r2SCAN+rVV10 run on clean Ru(0001) surface, pentakis(dimethylamido)tantalum adsorbed, in-plane cell area 1.01 nm² finished: shortest distance from the molecule's Ta to the surface's Ru = 2.73 Å, shortest distance from the molecule's N to the surface's Ru = 2.18 Å, shortest distance from the molecule's C to the surface's Ru = 2.44 Å, Δd_max(Ta–N)/d_0 upon adsorption = 14 %, total Bader charge of the adsorbed molecule = -0.25 e